Calculated properties

When the (100) facet of BaAl2S4 (space group P4/nbm) (film 3.8 angstroms in thickness) is calculated with SevenNet-l3i5+D3(BJ) (machine-learned potential), the surface energy σ is 0.35 J m-2.
We ran HISS+SOC on the (010) facet of Pb2Sn2HgS5 (space group Cm) (film 8.3 angstroms in thickness) (remark: doubtful: it includes the strain energy of another functional's geometry) and found that its surface energy σ is 0.07 J m-2.
When the (11-20) facet of CdZn4S2Te3 (space group R3m) (film 8.3 angstroms in thickness) is calculated with r2SCAN+D3(BJ)+SOC (remark: doubtful: it includes the strain energy of another functional's geometry), the surface energy σ is 0.42 J m-2.
When the (11-20) surface of W2RuNi2Si4 (space group P3m1) (7.8 Å film) is calculated with r2SCAN+rVV10, the surface energy σ is 2.16 J m-2.
We ran SevenNet-l3i5 (machine-learned potential) on the (11-20) facet of RbMnVCl6 (space group P312) (film 6.3 angstroms in thickness) and found that its surface energy σ is 0.12 J m-2.
When the (100) facet of Pd3Te2 (space group Cmcm) (film 7.8 angstroms in thickness) is calculated with r2SCAN meta-GGA, the surface energy σ is 0.58 J m-2.
When the (010) surface of FeCoNi3 (space group Cmcm) (17.3 Å film) is calculated with r2SCAN meta-GGA, the surface energy σ is 2.55 J m-2.
We ran HSE06 hybrid DFT on the (100) facet of Rb2NiBr5 (space group I4mm) (film 11.1 angstroms in thickness) and found that its surface energy σ is 0.10 J m-2.